Calculated properties

r2SCAN+rVV10 predicts that F-43m GaSb(110) on I-42d CuAlTe2(110), fit 4 (remark: this method missed its lab check) has a VBM of GaSb relative to CuAlTe2 of 0.37 eV and a CBM of GaSb relative to CuAlTe2 of -0.89 eV.
r2SCAN+rVV10 gives epitaxial SrZrxTi1−xO3 (x = 0.75) on top of Ge(001), with 0 added O atoms (remark: it rests on a soft mode; an idealized interface; not checked against measurements) an inverse interface capacitance 1/Ci (ions relaxed) of 8.0 m²/F and a relaxed-ion EOT penalty of 2.8 Å.
r2SCAN+rVV10 with HSE06 band edges gives the Nb(110)/baddeleyite-structured ZrO2(001) interface a Schottky barrier height for electrons of 1.03 eV.
r2SCAN+rVV10 predicts that the Mg(0001)/B-terminated NbB2(0001) interface has a separation work of 3.15 J m⁻², an adhesion energy Wad (capped at twice the metal's surface energy) of 1.33 J m⁻², a θc of 0 ° and an interfacial distance of 1.73 Å.
r2SCAN with HSE06 band edges gives TiPt8 on GaN(10-10) (remark: this method failed its lab check) a Schottky barrier height for electrons of 1.07 eV and a Schottky barrier height for holes of 2.09 eV.
DFT-r2SCAN predicts that Cd3Mo on amorphous Al2O3 (remark: a learned potential made the glass; this method failed a lab check: effective work function on HfO₂) has an effective workfunction Φ_eff of 3.862 eV.
DFT-r2SCAN predicts that crystalline NiW on amorphous HfO2 with 4.5 O/nm² between them (remark: a learned potential made the glass; this method failed its lab check) has an effective workfunction Φ_eff of 4.623 eV.
r2SCAN+rVV10 gives a bilayer with SnSe on top of ZnPS3 an interlayer binding energy of 16.14 meV/Å^2, an interlayer distance of 3.465 Å and an interface dipole of 0.065 eV.
r2SCAN+rVV10 gives SnS2 on ZrSSe an interlayer binding energy of 13.05 meV/Å^2, an interlayer distance of 3.404 Å and an interface dipole of -0.055 eV.
r2SCAN+rVV10 gives Fm-3m TbAs(100) on I41/amd ThCl4(001) (remark: this method failed a lab check: work of separation) an ideal work of separation (W_sep) of 0.49 J m⁻².
r2SCAN+rVV10 predicts that R-3m Y2C(0001) on R3m InSe(0001) (remark: this method failed a lab check: work of separation) has an ideal work of separation (W_sep) of 1.79 J m⁻².
r2SCAN+rVV10 with HSE06 band edges gives the SnF3(110)/Te(10-10) interface a VBM of SnF3 relative to Te of -2.79 eV and a CBM of SnF3 relative to Te of 0.77 eV.
r2SCAN+rVV10 gives Rh(100) on top of WO3(001) a d_min (film–substrate) of 2.04 Å and an interface dipole of -1.25 eV.
r2SCAN+rVV10 predicts that LaB6(111) on top of BaHfN2(001) has a d_min (film–substrate) of 3.03 Å and an interface dipole of 1.86 eV.
DFT-r2SCAN gives the Tl/BeTe(110) interface an interfacial energy of 0.19 J m⁻².
r2SCAN+rVV10 with HSE06 band edges gives the AgAlTe2(110)/As2Se3(010) interface a VBM of AgAlTe2 relative to As2Se3 of 0.73 eV and a CBM of AgAlTe2 relative to As2Se3 of 0.73 eV.
r2SCAN+rVV10 gives P63/mmc NbSe2(0001) on P63/mmc WS2(0001) a d_min (film–substrate) of 3.40 Å and an interface dipole of 0.56 eV.
r2SCAN+rVV10 predicts that SrF2(111) on top of RuAl(111) (remark: this method missed its lab check) has a static relative permittivity of the film normal to the interface of 6.39.
r2SCAN+rVV10 with HSE06 band edges predicts that a bilayer with WSi2N4 on top of MoTeS (remark: this method failed a lab check: barrier for holes) has a VBM of MoTeS relative to WSi2N4 of -0.579 eV.
r2SCAN with hybrid band edges gives a-Si3N4 in contact with GaN (remark: a learned potential made the glass; this method failed a lab check: barrier for electrons) an electron barrier height of 1.587 eV. Experimentally, the interface of GaN with Si3N4 has a conduction band offset of 2.5 eV (Si3N4's edge is the higher, MBE film, in situ XPS).
r2SCAN with HSE06 band edges gives the ReO3/ZnO(0001) interface (remark: this method failed its lab check) a Schottky barrier height for electrons of -0.65 eV and a Schottky barrier height for holes of 3.15 eV.
r2SCAN+rVV10 gives Mo(110) on V-ended V2AlC(0001) (211 MAX structure) an interfacial distance of 2.27 Å.
DFT-HSE06 predicts that F-43m GaAs(110) on F-43m AlP(110) (remark: this method missed its lab check) has a CBM of GaAs relative to AlP of 0.16 eV.
r2SCAN+rVV10 with HSE06 band edges gives Cmmm Nb5B6(010) on P42/nmc ZrO2(001) (remark: this method failed a lab check: a barrier's change between two metals on one substrate) a Schottky barrier height for electrons of 1.33 eV and a Schottky barrier height for holes of 4.36 eV.